Simulation summary

- non-crystalline Al₂O₃ layer over a non-crystalline InGaZn₄O₇ underlayer, O atom (bonded to 1 Al at 1.80 Å, 1 Ga at 1.90 Å and 2 Zn at 2.01 to 2.19 Å; 2.6 Å from the defect's centre; 0.4 Å into the amorphous Al2O3 from the interface) at an O vacancy with added N (charge +2; spin moment 1 μB; 0.6 Å into the amorphous InGaZn4O7 from the interface) in a stack: PBEsol ΔSCF on HSE06 geometries (remark: atoms' shifts narrowly missed their lab check; one small model of the interface; the mean of any spin-split line; includes a wider rearrangement of the stack) O 1s XPS peak shift toward higher binding energy from the average position inside the amorphous Al₂O₃ before the defect is introduced 0.50 eV